* InMgNSc2 in P4/mmm, #123, In_{Sc} (q = 0), 30-atom cell: r2SCAN+D3(BJ)-ATM D(E) averaged from about 0.4 eV below to about 0.4 eV above E_F 0.213 states/eV per atom